DFT results

compound, symmetry, case, functional, workfunction [eV]
Sr-Zn compound SrZn₂, Imma, (1 2 1) surface, r²SCAN, 2.90
Os-V-Ga compound Os₂VGa, Fm3̄m, (3 3 1) surface, r²SCAN, 4.54
VRu3, P63/mmc, (30-31) surface, r²SCAN, 4.71
chromium arsenide (CrAs), P6₃/mmc, (101̄0) surface, r²SCAN, 5.29
YPt2Al, P63/mmc, (10-12) surface, r²SCAN, 3.91
thorium boride (ThB₂), P6/mmm, (112̄2) surface, r²SCAN, 2.71
Pr₂Si₂C₉, P6/mmm, (0001) surface, r2SCAN+rVV10, 3.26
B33 TiNi, Cmcm, "(1 3 0) surface, spin polarization neglected", r²SCAN, 3.92
ScNiAl, Imma, "(103) surface, no spin", r²SCAN, 3.89
YPd5Ag2Hg2, Cmmm, (010) surface, r²SCAN, 4.28
La-Co-Cu compound La₂CoCu₂, Cmcm, "(0 1 0) surface, spin polarization neglected", GGA-PBEsol, 2.52
Pt-In-Sn compound Pt₃In₃Sn₄, Im3̄m, (1 1 1) surface, r²SCAN, 4.21
Gd-In compound Gd₃In₅, Cmcm, (1 1 1) surface, r²SCAN, 3.49
yttrium bismuth sulfide (Y₄BiS₂), Cmcm, (0 0 1) surface, r2SCAN+rVV10, 3.37
cobalt aluminum silicide (Co₂AlSi₃), Pn3̄m, "(1 1 1) surface, spin polarization neglected", r²SCAN, 4.91
TaW2Pt2, P4/mmm, (110) surface, r²SCAN, 4.90
Ga2Al7, Immm, (031) surface, r²SCAN, 4.14
Ti-V-Tc compound TiV₂Tc₂, I4/mmm, (1 1 6) surface, r²SCAN, 3.79
NaPt2Au3O6, C2/m, (100) surface, r²SCAN, 5.31
Cu-Ag compound Cu₇Ag, Pmmm, (1 1 0) surface, r²SCAN, 4.73
Ta2NSe, R-3m, (0001) surface, r²SCAN, 4.91
hafnium zirconium nitride (Hf₃ZrN₂), C2/m, (1 0 1̄) surface, r²SCAN, 3.93
Hf-Cu compound HfCu, P4/nmm, (0 0 1) surface, GGA-PBEsol, 4.52
molybdenum arsenide (Mo₅As₄), I4/m, (1 1 0) surface, r²SCAN, 4.19
LaB2C2, P4/mbm, (112) surface, r2SCAN+rVV10, 2.26
palladium mercury boride (Pd₆Hg₂B), Fm3̄m, (1 1 0) surface, r²SCAN, 4.36
Nb-W-Mo compound NbW₃Mo₂, Imma, (1 3 0) surface, r²SCAN, 4.06
Ta₄CN₃, P6₃/mmc, (101̄2) surface, GGA-PBEsol, 4.29
Pa4N5Te3, P4/nmm, (001) surface, r²SCAN, 6.04
cobalt zirconium germanide (Co₂ZrGe), Fm3̄m, (1 1 1) surface, r²SCAN, 4.75
copper gallium germanide (Cu₆GaGe), Pmm2, (0 1 0) surface, r²SCAN, 4.60
calcium palladium germanide (CaPdGe₃), Pm3̄n, (1 1 0) surface, r²SCAN, 3.74